Relaxed structures from a DFT study of these cases:
- C on Si's site with added F near the interface of SiO2 on the polar faces of 4H-SiC
- C on Si's site near the interface of SiO2 on the polar faces of 4H-SiC

They can include metastable forms and reference structures, such as a clean host or a free molecule. Learned potentials proposed many of the starting structures, and made any amorphous part.

A periodic cell (C92FH8O63Si119, charge -2, net moment 1 μB), relaxed in r2SCAN:
283
Lattice="11.0972 0 0 -0.4268 11.089 0 -0.8096 0.6209 25.9901" pbc="T T T"
C 4.06 4.634 0.483
C 4.93 1.633 0.622
C 3.17 7.624 0.607
C 10.848 0.107 0.74
C 7.959 1.04 0.711
C 1.883 2.38 0.735
C 0.97 5.298 0.707
C 6.158 6.86 0.676
C 8.275 9.023 0.68
C 2.315 10.557 0.734
C 10.012 3.05 0.76
C 7.033 3.888 0.753
C 9.181 6.062 0.795
C 0.181 8.284 0.777
C 5.302 9.814 0.755
Si 3.623 2.897 1.216
Si 2.752 5.851 1.155
Si 6.595 2.173 1.329
Si 5.739 5.127 1.277
Si 7.853 7.317 1.336
Si 4.877 8.084 1.313
Si 1.892 8.815 1.324
Si 7.032 10.319 1.252
Si 4.033 11.04 1.341
Si 1.456 0.659 1.36
Si 0.604 3.576 1.367
Si 8.736 4.314 1.376
Si -0.227 6.582 1.418
Si 9.982 9.494 1.359
Si 9.63 1.363 1.475
C 3.619 2.898 3.133
C 2.748 5.841 3.1
C 1.465 0.666 3.232
C 6.595 2.149 3.209
C 0.617 3.607 3.239
C 8.735 4.352 3.243
C 5.729 5.107 3.17
C 7.877 7.315 3.21
C 4.879 8.069 3.187
C 1.903 8.802 3.205
C 10.001 9.517 3.233
C 7.037 10.311 3.163
C 4.034 11.035 3.212
C 9.602 1.389 3.304
C -0.223 6.569 3.266
Si 6.172 0.428 3.844
Si 3.181 1.179 3.834
Si 5.309 3.381 3.827
Si 2.34 4.122 3.805
Si 7.438 5.591 3.841
Si 4.448 6.338 3.804
Si 1.495 7.07 3.837
Si 6.593 8.569 3.816
Si 3.606 9.304 3.843
Si 0.209 1.893 3.907
Si 8.297 2.629 3.881
Si 10.444 4.841 3.882
Si 9.582 7.803 3.876
Si 0.619 10.025 3.865
Si 8.732 10.751 3.879
C 6.173 0.415 5.725
C 3.178 1.178 5.72
C 5.313 3.372 5.718
C 2.343 4.12 5.705
C 7.441 5.593 5.725
C 4.453 6.34 5.695
C 1.491 7.071 5.725
C 6.595 8.565 5.699
C 3.607 9.302 5.721
C 8.739 10.758 5.745
C 0.201 1.897 5.775
C 8.296 2.63 5.756
C 10.442 4.848 5.755
C 9.586 7.807 5.752
C 0.623 10.029 5.752
Si 5.725 5.102 6.344
Si 4.889 8.072 6.348
Si 1.485 0.669 6.396
Si 9.581 1.395 6.388
Si 6.585 2.129 6.38
Si 3.613 2.887 6.379
Si 0.642 3.627 6.374
Si 8.725 4.36 6.372
Si 2.763 5.836 6.362
Si -0.218 6.578 6.371
Si 7.862 7.329 6.352
Si 1.912 8.799 6.374
Si 10.014 9.532 6.397
Si 7.033 10.278 6.37
Si 4.027 11.03 6.362
C 0.647 3.631 8.244
C 8.728 4.363 8.243
C 5.721 5.102 8.212
C 2.757 5.833 8.242
C -0.218 6.584 8.244
C 7.856 7.333 8.218
C 4.896 8.084 8.218
C 7.054 10.28 8.22
C 4.011 11.034 8.217
C 1.482 0.669 8.278
C 9.579 1.397 8.251
C 6.582 2.121 8.258
C 3.617 2.881 8.269
C 1.913 8.795 8.253
C 10.02 9.533 8.277
Si 6.985 3.858 8.841
Si 9.146 6.127 8.838
Si 6.143 6.833 8.839
Si 7.867 0.902 8.939
Si 1.916 2.401 8.921
Si 10.041 3.113 8.852
Si 4.029 4.601 8.911
Si 1.054 5.35 8.906
Si 3.21 7.561 8.856
Si 0.217 8.303 8.905
Si 8.288 9.051 8.898
Si 5.336 9.863 8.898
Si 2.351 10.52 8.903
Si -0.66 11.272 8.907
Si 4.889 1.628 8.959
C 5.441 10.267 10.59
C 10.065 3.136 10.708
C 6.979 3.868 10.69
C 9.103 6.165 10.688
C 6.017 6.814 10.732
C 3.312 7.491 10.746
C 7.953 0.983 10.844
C 1.904 2.413 10.824
C 4.017 4.609 10.819
C 1.043 5.355 10.81
C 0.263 8.297 10.794
C 8.292 9.06 10.794
C 2.364 10.526 10.792
C -0.65 11.283 10.792
C 4.855 1.729 10.883
Si 8.721 4.381 11.111
C 4.755 7.503 11.175
Si 1.495 0.667 11.408
Si 6.615 2.17 11.445
Si 5.74 5.077 11.427
Si -0.27 6.581 11.4
Si 7.775 7.354 11.432
Si 2.018 8.792 11.442
Si 10.033 9.543 11.389
Si 7.021 10.34 11.434
Si 9.626 1.464 11.46
Si 3.589 2.927 11.51
Si 0.611 3.637 11.457
Si 2.765 5.832 11.47
Si 4.075 11.04 11.455
F 5.011 8.514 11.994
C 8.737 4.357 12.835
C 10.026 9.564 13.248
C 1.492 0.679 13.266
C 5.804 5.1 13.326
C -0.287 6.545 13.297
C 1.933 8.792 13.327
C 9.609 1.469 13.433
C 6.633 2.179 13.37
C 0.575 3.637 13.414
C 2.788 5.873 13.365
C 7.861 7.298 13.351
C 7.022 10.273 13.376
C 4.037 10.976 13.418
C 3.58 2.931 13.472
Si 7.628 5.452 13.823
Si 9.595 7.829 13.849
Si 8.362 2.885 13.877
Si 10.199 4.804 13.853
Si 1.433 7.075 13.901
Si 0.634 10.038 13.872
Si 8.739 10.79 13.927
Si 6.175 0.428 13.97
Si 3.188 1.14 13.958
Si 0.245 1.881 14.002
Si 5.356 3.397 13.967
Si 2.259 4.213 14.051
Si 4.546 6.336 14.084
Si 6.625 8.534 14.194
Si 3.578 9.212 14.249
C 4.922 8.049 14.271
C 8.73 4.407 15.156
H 1.276 7.11 15.354
O 9.683 7.992 15.485
O 0.606 10.234 15.518
O 6.063 0.479 15.601
O 2.967 1.026 15.598
O 5.546 3.411 15.623
O 8.869 10.592 15.574
O 0.459 1.676 15.675
O 1.987 4.459 15.682
O 4.577 5.786 15.651
O 7.194 8.636 15.772
O 3.001 9.153 15.85
Si 1.547 0.526 16.214
H 8.719 4.439 16.243
Si 8.693 9.086 16.178
Si 5.131 4.632 16.589
Si 6.21 0.823 17.147
H 10.408 1.74 17.056
Si 2.424 5.069 17.122
O 2.494 6.686 17.178
Si 2.999 8.243 17.188
O 7.457 1.837 17.333
O 3.828 4.331 17.519
O 6.238 5.069 17.69
O 4.898 1.567 17.779
O 4.513 8.236 17.767
O 8.983 9.025 17.756
O 1.271 11.423 17.819
O 10.039 1.566 17.938
O 6.045 10.496 17.907
O 1.476 4.537 18.344
O 1.994 8.948 18.267
Si 8.633 2.183 18.379
O 8.757 3.801 18.553
Si 5.582 9.102 18.587
O 8.965 6.521 18.719
Si 8.445 8.05 18.92
O 6.832 8.132 18.924
Si 1.461 10.289 18.985
Si 4.524 2.22 19.215
Si 5.855 5.008 19.293
O 2.942 2.529 19.391
Si 8.698 5.117 19.494
O 5.402 3.497 19.634
Si 1.849 3.677 19.673
H 4.842 5.984 19.688
O 0.033 10.109 19.716
O 8.192 1.468 19.771
O 4.889 9.51 19.991
O 7.218 5.255 20.138
O 0.479 3.005 20.231
O 2.512 10.633 20.202
O 4.981 1.11 20.292
O 9.018 8.626 20.315
O 9.781 4.919 20.677
Si 4.073 10.713 20.669
O 2.404 4.648 20.887
Si 10.062 9.732 20.857
Si 8.65 1.201 21.286
Si -0.554 3.639 21.316
O 9.229 11.021 21.377
O 9.472 2.525 21.753
O 1.043 6.718 21.751
O -0.249 9.048 22.102
O 7.32 0.961 22.2
Si 1.634 5.262 22.175
O 4.527 10.628 22.229
O 0.383 4.249 22.518
Si 0.182 7.651 22.756
Si 5.61 11.519 23.055
O 9.954 6.805 23.193
O 2.525 5.525 23.503
O 5.197 1.561 23.815
O 1.134 7.919 24.046
O 8.83 4.459 24.077
O 4.098 3.702 24.199
O 3.931 8.179 24.25
O 2.608 1.586 24.348
O 9.767 2.031 24.304
O 5.078 5.99 24.287
O 6.67 8.252 24.254
O 2.384 10.116 24.313
O 8.709 10.372 24.316
O 6.168 10.665 24.297
O -0.004 11.234 24.311
Si 9.585 5.876 24.456
Si 3.675 5.179 24.594
Si 4.062 2.207 24.735
Si 5.318 7.513 24.803
Si 2.439 8.562 24.755
Si 7.314 9.671 24.822
Si 1.495 11.317 24.887
Si 9.631 11.623 24.872
Si 8.797 3.122 25.028
O 7.441 2.146 25.299
O -0.098 5.666 25.265
O 8.535 6.756 25.333
H 0.989 3.014 25.63
H 6.258 4.497 25.649
H -0.649 8.857 25.672
H 4.461 10.447 25.653

A periodic cell (C92FH8O63Si119, charge -2, net moment 1 μB), relaxed in r2SCAN:
283
Lattice="11.0972 0 0 -0.4268 11.089 0 -0.8096 0.6209 25.9901" pbc="T T T"
C 4.058 4.638 0.484
C 4.927 1.637 0.626
C 3.168 7.628 0.609
C 10.847 0.113 0.743
C 7.958 1.043 0.714
C 1.881 2.385 0.737
C 0.969 5.302 0.707
C 6.156 6.864 0.677
C 8.272 9.028 0.681
C 2.313 10.562 0.738
C 10.011 3.053 0.764
C 7.032 3.891 0.753
C 9.18 6.067 0.794
C 0.179 8.29 0.779
C 5.3 9.819 0.759
Si 3.62 2.901 1.219
Si 2.751 5.855 1.156
Si 6.595 2.176 1.33
Si 5.737 5.13 1.277
Si 7.852 7.322 1.336
Si 4.875 8.088 1.315
Si 1.891 8.82 1.328
Si 7.03 10.323 1.255
Si 4.031 11.045 1.346
Si 1.455 0.665 1.364
Si 0.603 3.581 1.371
Si 8.735 4.318 1.376
Si -0.228 6.585 1.417
Si 9.98 9.501 1.36
Si 9.629 1.367 1.48
C 3.616 2.9 3.137
C 2.749 5.844 3.101
C 1.464 0.673 3.238
C 6.595 2.151 3.21
C 0.616 3.611 3.244
C 8.736 4.356 3.241
C 5.728 5.11 3.168
C 7.877 7.32 3.209
C 4.877 8.074 3.189
C 1.901 8.808 3.208
C 9.998 9.525 3.233
C 7.033 10.314 3.167
C 4.032 11.039 3.217
C 9.599 1.39 3.311
C -0.221 6.572 3.263
Si 6.17 0.43 3.848
Si 3.181 1.182 3.843
Si 5.308 3.382 3.824
Si 2.339 4.128 3.81
Si 7.439 5.594 3.84
Si 4.449 6.342 3.805
Si 1.496 7.074 3.838
Si 6.592 8.572 3.819
Si 3.605 9.309 3.849
Si 0.206 1.899 3.913
Si 8.296 2.635 3.882
Si 10.443 4.847 3.884
Si 9.587 7.807 3.87
Si 0.615 10.031 3.866
Si 8.724 10.753 3.887
C 6.168 0.417 5.733
C 3.178 1.178 5.737
C 5.311 3.369 5.708
C 2.342 4.128 5.715
C 7.444 5.597 5.718
C 4.456 6.341 5.693
C 1.496 7.077 5.724
C 9.599 7.813 5.736
C 6.595 8.566 5.702
C 3.608 9.306 5.731
C 0.195 1.904 5.782
C 8.294 2.635 5.757
C 10.441 4.855 5.756
C 0.617 10.039 5.751
C 8.723 10.758 5.762
Si 5.727 5.098 6.336
Si 7.881 7.334 6.339
Si 1.477 0.676 6.398
Si 9.572 1.399 6.39
Si 6.583 2.136 6.379
Si 3.614 2.896 6.381
Si 0.638 3.637 6.383
Si 8.724 4.368 6.378
Si 2.769 5.849 6.37
Si -0.212 6.585 6.371
Si 4.892 8.062 6.355
Si 1.905 8.808 6.371
Si 10.009 9.534 6.396
Si 7.012 10.273 6.386
Si 4.031 11.03 6.375
C 8.73 4.366 8.247
C 5.718 5.081 8.179
C -0.204 6.59 8.238
C 7.897 7.349 8.176
C 4.908 8.049 8.229
C 1.902 8.816 8.245
C 1.472 0.684 8.279
C 9.568 1.396 8.257
C 6.582 2.123 8.253
C 3.613 2.893 8.275
C 0.645 3.643 8.255
C 2.769 5.853 8.257
C 10.009 9.543 8.275
C 7.008 10.275 8.268
C 4.024 11.029 8.257
Si 7.86 0.9 8.926
Si 4.882 1.654 8.939
Si 1.911 2.415 8.924
Si 10.036 3.117 8.86
Si 6.989 3.868 8.861
Si 4.054 4.626 8.91
Si 1.073 5.369 8.915
Si 9.159 6.126 8.851
Si 6.235 6.769 8.869
Si 3.202 7.592 8.861
Si 0.202 8.309 8.902
Si 8.285 9.032 8.901
Si 5.291 9.772 8.878
Si 2.324 10.537 8.912
Si -0.67 11.272 8.909
C 6.54 6.479 10.553
C 10.065 3.092 10.717
C 7.015 3.744 10.707
C 9.276 6.106 10.694
C 7.847 0.829 10.835
C 1.914 2.429 10.824
C 4.083 4.633 10.816
C 1.143 5.387 10.819
C 3.236 7.722 10.754
C 0.2 8.317 10.791
C 8.28 9.01 10.796
C 5.165 9.727 10.78
C 2.296 10.562 10.802
C -0.677 11.278 10.793
C 4.87 1.651 10.865
Si 8.742 4.357 11.108
C 4.466 8.462 11.191
Si 1.455 0.703 11.414
Si 5.848 5.065 11.384
Si -0.19 6.569 11.41
Si 7.919 7.238 11.389
Si 9.992 9.542 11.393
Si 9.569 1.409 11.454
Si 6.613 2.104 11.457
Si 3.613 2.93 11.496
Si 0.632 3.654 11.457
Si 2.872 5.923 11.467
Si 1.884 8.85 11.451
Si 6.954 10.168 11.483
Si 3.979 11.015 11.512
F 5.23 7.706 11.969
C 8.744 4.353 12.836
C 1.472 0.698 13.271
C 5.823 5.115 13.321
C -0.26 6.547 13.309
C 7.891 7.284 13.348
C 1.893 8.819 13.335
C 10.007 9.569 13.252
C 9.586 1.459 13.426
C 6.627 2.165 13.378
C 0.584 3.649 13.41
C 2.825 5.909 13.367
C 6.998 10.25 13.389
C 4.006 10.993 13.435
C 3.59 2.943 13.455
Si 7.641 5.454 13.825
Si 8.359 2.886 13.877
Si 10.206 4.808 13.853
Si 1.445 7.091 13.912
Si 9.606 7.822 13.857
Si 0.605 10.057 13.887
Si 8.724 10.782 13.931
Si 6.157 0.426 13.983
Si 3.163 1.17 13.966
Si 0.228 1.897 13.998
Si 5.365 3.415 13.957
Si 2.276 4.237 14.03
Si 4.572 6.361 14.1
Si 6.63 8.52 14.193
Si 3.556 9.231 14.237
C 4.911 8.103 14.252
C 8.744 4.396 15.159
H 1.305 7.119 15.365
O 9.709 8.002 15.493
O 0.577 10.263 15.53
O 6.048 0.47 15.612
O 2.941 1.061 15.604
O 5.533 3.424 15.617
O 8.834 10.584 15.578
O 0.431 1.7 15.674
O 2.019 4.481 15.664
O 4.643 5.843 15.672
O 7.202 8.593 15.773
O 2.971 9.164 15.841
Si 1.522 0.554 16.222
H 8.737 4.424 16.246
Si 8.691 9.072 16.181
Si 5.15 4.65 16.591
H 10.392 1.758 17.052
Si 2.432 5.084 17.115
Si 6.205 0.827 17.155
O 2.497 6.7 17.178
Si 2.988 8.263 17.182
O 7.448 1.847 17.334
O 3.839 4.356 17.512
O 6.256 5.06 17.702
O 4.893 1.571 17.783
O 4.505 8.262 17.755
O 8.973 9.025 17.76
O 1.256 11.443 17.825
O 10.029 1.571 17.934
O 6.051 10.505 17.919
O 1.479 4.542 18.328
O 1.985 8.965 18.266
Si 8.624 2.188 18.382
O 8.753 3.804 18.566
Si 5.575 9.112 18.59
O 8.953 6.524 18.727
O 6.82 8.136 18.931
Si 8.433 8.053 18.927
Si 1.449 10.303 18.986
Si 4.517 2.226 19.218
Si 5.855 5.009 19.3
O 2.936 2.538 19.382
Si 8.691 5.121 19.504
O 5.394 3.501 19.642
Si 1.845 3.688 19.662
H 4.843 5.991 19.684
O 0.021 10.117 19.717
O 8.185 1.467 19.772
O 4.873 9.516 19.991
O 0.474 3.018 20.221
O 7.213 5.255 20.154
O 2.5 10.645 20.205
O 4.971 1.117 20.297
O 9.008 8.631 20.32
O 9.778 4.928 20.684
Si 4.061 10.72 20.672
O 2.4 4.659 20.877
Si 10.054 9.737 20.86
Si 8.645 1.205 21.288
Si -0.555 3.645 21.313
O 9.222 11.024 21.383
O 9.471 2.529 21.749
O 1.041 6.723 21.751
O -0.253 9.052 22.102
O 7.315 0.968 22.201
Si 1.634 5.267 22.17
O 4.521 10.634 22.231
O 0.387 4.25 22.514
Si 0.181 7.655 22.757
Si 5.605 11.523 23.057
O 9.954 6.807 23.194
O 2.526 5.528 23.497
O 5.195 1.564 23.82
O 1.133 7.924 24.046
O 8.829 4.462 24.08
O 4.097 3.705 24.202
O 9.768 2.035 24.304
O 5.076 5.994 24.289
O 3.929 8.183 24.251
O 6.669 8.256 24.256
O 2.383 10.121 24.317
O 8.706 10.377 24.318
O 6.165 10.667 24.296
O -0.005 11.237 24.315
O 2.605 1.591 24.352
Si 9.585 5.879 24.457
Si 3.673 5.183 24.593
Si 4.06 2.211 24.739
Si 5.316 7.517 24.804
Si 2.437 8.566 24.757
Si 7.312 9.676 24.823
Si 1.493 11.322 24.891
Si 9.63 11.627 24.874
Si 8.797 3.125 25.031
O 7.443 2.146 25.302
O -0.098 5.667 25.266
O 8.537 6.761 25.333
H 0.987 3.019 25.633
H 6.257 4.499 25.649
H -0.65 8.865 25.674
H 4.459 10.454 25.657

A periodic cell (C92FH8O63Si119, charge -2, net moment 1 μB), relaxed in r2SCAN:
283
Lattice="11.0972 0 0 -0.4268 11.089 0 -0.8096 0.6209 25.9901" pbc="T T T"
C 4.063 4.637 0.484
C 4.933 1.637 0.625
C 3.172 7.627 0.608
C 10.851 0.113 0.742
C 7.961 1.043 0.714
C 1.887 2.386 0.735
C 0.972 5.302 0.706
C 6.16 6.864 0.677
C 8.276 9.028 0.681
C 2.318 10.562 0.736
C 10.014 3.053 0.762
C 7.035 3.891 0.755
C 9.183 6.067 0.795
C 0.183 8.289 0.777
C 5.304 9.818 0.757
Si 3.627 2.9 1.219
Si 2.755 5.854 1.155
Si 6.598 2.177 1.333
Si 5.741 5.13 1.278
Si 7.855 7.322 1.337
Si 4.88 8.088 1.315
Si 1.895 8.819 1.325
Si 7.033 10.323 1.254
Si 4.035 11.045 1.344
Si 1.461 0.665 1.361
Si 0.605 3.58 1.367
Si 8.739 4.319 1.377
Si -0.225 6.586 1.417
Si 9.983 9.5 1.359
Si 9.633 1.367 1.478
C 3.624 2.898 3.138
C 2.752 5.842 3.099
C 1.471 0.673 3.234
C 6.597 2.154 3.215
C 0.618 3.61 3.237
C 8.739 4.357 3.244
C 5.733 5.112 3.171
C 7.879 7.32 3.211
C 4.882 8.074 3.188
C 1.905 8.808 3.204
C 10 9.522 3.23
C 7.036 10.316 3.167
C 4.038 11.039 3.216
C 9.604 1.391 3.308
C -0.22 6.572 3.263
Si 6.174 0.432 3.849
Si 3.187 1.179 3.844
Si 5.312 3.388 3.831
Si 2.341 4.121 3.804
Si 7.442 5.596 3.843
Si 4.452 6.342 3.804
Si 1.498 7.073 3.835
Si 6.595 8.573 3.82
Si 3.61 9.309 3.845
Si 0.212 1.898 3.909
Si 8.301 2.635 3.882
Si 10.448 4.846 3.883
Si 9.588 7.807 3.875
Si 0.617 10.032 3.859
Si 8.73 10.753 3.883
C 6.175 0.422 5.735
C 3.189 1.173 5.739
C 5.317 3.382 5.726
C 2.343 4.112 5.698
C 7.448 5.6 5.726
C 4.458 6.341 5.691
C 1.499 7.074 5.718
C 9.596 7.812 5.747
C 6.596 8.569 5.706
C 3.611 9.307 5.723
C 0.618 10.04 5.736
C 0.203 1.899 5.777
C 8.301 2.636 5.757
C 10.448 4.854 5.756
C 8.73 10.759 5.755
Si 5.732 5.117 6.35
Si 7.877 7.337 6.349
Si 1.485 0.669 6.398
Si 9.583 1.397 6.384
Si 6.59 2.143 6.38
Si 3.616 2.892 6.383
Si 0.644 3.63 6.381
Si 8.732 4.368 6.374
Si 2.767 5.828 6.353
Si -0.205 6.584 6.374
Si 4.884 8.066 6.351
Si 1.904 8.812 6.36
Si 10.018 9.537 6.395
Si 7.024 10.28 6.381
Si 4.04 11.023 6.38
C 9.58 1.395 8.248
C 8.734 4.369 8.245
C 5.735 5.123 8.223
C 2.767 5.805 8.207
C -0.201 6.59 8.244
C 7.879 7.347 8.21
C 4.873 8.059 8.221
C 1.898 8.829 8.208
C 1.488 0.675 8.28
C 6.588 2.137 8.26
C 3.624 2.882 8.278
C 0.645 3.632 8.251
C 10.021 9.541 8.271
C 7.026 10.286 8.258
C 4.046 11.018 8.267
Si 6.99 3.88 8.847
Si 9.17 6.131 8.835
Si 6.17 6.858 8.842
Si 7.878 0.918 8.919
Si 4.889 1.639 8.943
Si 1.913 2.406 8.924
Si 10.041 3.113 8.854
Si 4.038 4.621 8.908
Si 1.073 5.363 8.928
Si 3.115 7.542 8.88
Si 0.226 8.306 8.921
Si 8.308 9.059 8.905
Si 5.32 9.764 8.877
Si 2.342 10.51 8.906
Si -0.655 11.27 8.908
C 2.725 7.422 10.568
C 10.023 3.092 10.711
C 6.954 3.913 10.699
C 9.152 6.139 10.682
C 6.192 6.986 10.734
C 7.876 0.93 10.829
C 1.912 2.405 10.825
C 4.037 4.619 10.815
C 0.998 5.278 10.83
C 0.124 8.329 10.806
C 8.303 9.078 10.802
C 5.396 9.66 10.778
C 2.335 10.497 10.795
C -0.659 11.291 10.795
C 4.894 1.59 10.867
Si 8.72 4.378 11.113
C 5.445 8.211 11.184
Si 1.494 0.666 11.409
Si 6.6 2.182 11.449
Si 5.732 5.203 11.425
Si 2.711 5.85 11.422
Si -0.255 6.566 11.398
Si 7.907 7.347 11.438
Si 1.869 8.753 11.401
Si 9.998 9.568 11.406
Si 9.586 1.431 11.455
Si 3.615 2.892 11.495
Si 0.58 3.597 11.464
Si 7.041 10.28 11.489
Si 4.042 10.886 11.504
F 4.444 7.891 11.996
C 8.74 4.362 12.837
C 1.491 0.68 13.268
C 5.81 5.144 13.325
C -0.276 6.543 13.302
C 1.915 8.791 13.318
C 10.021 9.58 13.267
C 9.598 1.47 13.432
C 6.628 2.192 13.367
C 0.575 3.628 13.419
C 2.801 5.882 13.353
C 7.904 7.306 13.357
C 7.033 10.285 13.396
C 4.033 10.956 13.428
C 3.595 2.925 13.454
Si 7.643 5.468 13.825
Si 8.362 2.894 13.88
Si 10.207 4.806 13.854
Si 1.442 7.073 13.9
Si 9.624 7.835 13.868
Si 0.637 10.035 13.879
Si 6.173 0.437 13.973
Si 3.184 1.143 13.954
Si 0.244 1.881 14.004
Si 5.357 3.425 13.952
Si 2.268 4.222 14.031
Si 8.752 10.8 13.953
Si 4.553 6.364 14.099
Si 6.651 8.541 14.187
Si 3.574 9.205 14.245
C 4.957 8.091 14.261
C 8.733 4.41 15.158
H 1.282 7.095 15.354
O 9.721 8.007 15.504
O 0.611 10.238 15.526
O 6.054 0.5 15.599
O 2.969 1.03 15.594
O 5.544 3.449 15.608
O 8.87 10.604 15.599
O 0.455 1.675 15.677
O 2.009 4.45 15.67
O 4.587 5.836 15.669
O 7.225 8.627 15.769
O 2.995 9.122 15.842
Si 1.549 0.53 16.216
H 8.72 4.441 16.245
Si 8.714 9.089 16.19
Si 5.134 4.66 16.59
Si 6.208 0.829 17.149
H 10.409 1.744 17.058
Si 2.422 5.062 17.116
O 2.483 6.678 17.189
Si 2.991 8.234 17.193
O 7.46 1.838 17.334
O 3.834 4.342 17.516
O 6.242 5.081 17.695
O 4.9 1.578 17.777
O 4.506 8.233 17.772
O 8.992 9.031 17.77
O 1.277 11.43 17.821
O 10.042 1.574 17.942
O 6.036 10.496 17.896
O 1.473 4.52 18.332
O 1.99 8.951 18.267
Si 8.634 2.186 18.381
O 8.753 3.804 18.558
Si 5.579 9.103 18.584
O 8.965 6.524 18.725
O 6.833 8.137 18.922
Si 8.446 8.053 18.927
Si 1.461 10.292 18.986
Si 4.526 2.226 19.216
Si 5.857 5.014 19.298
O 2.945 2.531 19.393
Si 8.698 5.12 19.498
O 5.403 3.502 19.636
Si 1.847 3.676 19.669
H 4.843 5.99 19.694
O 0.033 10.113 19.718
O 8.192 1.468 19.772
O 4.892 9.515 19.989
O 7.219 5.26 20.145
O 0.479 3.004 20.233
O 2.514 10.635 20.202
O 4.984 1.113 20.289
O 9.017 8.628 20.324
O 9.784 4.922 20.679
Si 4.074 10.717 20.668
O 2.401 4.654 20.879
Si 10.063 9.735 20.86
Si 8.651 1.203 21.288
Si -0.552 3.641 21.317
O 9.231 11.024 21.381
O 9.472 2.528 21.754
O 1.044 6.721 21.752
O -0.245 9.052 22.105
O 7.321 0.964 22.201
Si 1.636 5.265 22.172
O 4.528 10.633 22.228
O 0.387 4.251 22.517
Si 0.185 7.654 22.758
Si 5.611 11.521 23.056
O 9.956 6.809 23.194
O 2.53 5.526 23.499
O 5.2 1.564 23.816
O 1.138 7.921 24.047
O 8.831 4.462 24.079
O 4.103 3.705 24.201
O 2.612 1.591 24.35
O 9.768 2.035 24.305
O 5.08 5.994 24.288
O 3.934 8.184 24.25
O 6.673 8.256 24.255
O 2.385 10.12 24.314
O 8.711 10.377 24.318
O 6.169 10.667 24.297
O -0.001 11.24 24.314
Si 9.586 5.879 24.456
Si 3.678 5.182 24.594
Si 4.066 2.211 24.738
Si 5.321 7.517 24.804
Si 2.442 8.566 24.756
Si 7.316 9.675 24.823
Si 1.497 11.322 24.889
Si 9.633 11.628 24.874
Si 8.798 3.126 25.03
O 7.442 2.149 25.302
O -0.096 5.669 25.265
O 8.537 6.76 25.333
H 0.995 3.021 25.631
H 6.26 4.498 25.651
H -0.647 8.863 25.672
H 4.463 10.452 25.656
